r2SCAN meta-GGA predicts that the Ba-Mg-Ag-Zn compound BaMg4AgZn2 (space group R-3m) has a free-carrier plasma frequency of 4.84 eV, an RMS Fermi velocity of 7.27 ×10⁵ m/s, a ρλ of 17.0 ×10⁻¹⁶ Ω m², a ħω_p,min of 2.47 eV, a plasma frequency along the direction where it is highest of 5.66 eV and a ρλ along the most favorable axis of 12.9 ×10⁻¹⁶ Ω m².
r2SCAN meta-GGA gives the Ba-Sn compound Ba5Sn2 (space group C2/c) an elastic modulus c46 of 2.5 GPa.
r2SCAN meta-GGA predicts that the Ti-Fe-Ni compound Ti5Fe4Ni (space group P4/mmm) has a mean Bader basin volume V_Bader of Ti of 9.8 Å³, a mean Bader basin volume V_Bader of Fe of 16.4 Å³ and a mean Bader basin volume V_Bader of Ni of 16.5 Å³.
r2SCAN meta-GGA predicts that FeB-type YCu (space group Pnma) has an Im ε_inter at ħω = 3 eV of 7.3 and an Im ε_inter at ħω = 5 eV of 4.6.